According to PET-OMat-S (machine-learned potential), CoCuAl2 (Pmn21) has an incompressibility of 138 GPa.
At the SevenNet-l3i5 (machine-learned potential) level, rhombohedral Al6VGaO12 (#146) shows an incompressibility of 227 GPa.
At the GGA-PBE level, tetragonal Co2CdSi (#123) shows an incompressibility of 157 GPa.
At the PET-OMat-S+D3(BJ) (machine-learned potential) level, tetragonal ZnAlInSe4 (#82) shows an incompressibility of 39 GPa.
At the MACE-MPA-0+D3(BJ) (machine-learned potential) level, orthorhombic ordered In0.75Ga0.25P (#38) shows an incompressibility of 74 GPa.
At the MACE-MPA-0+D3(BJ) (machine-learned potential) level, monoclinic Ga6As2SbP3 (#8) shows an incompressibility of 76 GPa.
According to PBE+D3(BJ), tetragonal In4SbAsP2 (#111) has an incompressibility of 55 GPa.
At the SevenNet-l3i5 (machine-learned potential) level, hexagonal ScIn2GaO6 (#187) shows an incompressibility of 152 GPa.
At the MACE-MPA-0 (machine-learned potential) level, orthorhombic HfWO5 (#26) shows an incompressibility of 35 GPa.
At the GGA-PBEsol level, tetragonal In4As2PSb (#111) shows an incompressibility of 54 GPa.
According to GGA-PBEsol, rhombohedral Sr2PbAl3Ge3H3 (#146) has an incompressibility of 52 GPa.
At the GGA-PBEsol level, AgCuIn4 (Cmme) shows an incompressibility of 72 GPa.
At the GGA-PBEsol level, Li3AgH4F8 (R-3m) shows an incompressibility of 47 GPa.
At the PET-MAD-S 1.6 (machine-learned potential) level, WGeSi (Cmcm) shows an incompressibility of 190 GPa.
According to GGA-PBE, hexagonal Y2SSe2 (#187) has an incompressibility of 56 GPa.
According to PET-OMAD-S (machine-learned potential), Ga2Te3 (Cc) has an incompressibility of 27 GPa.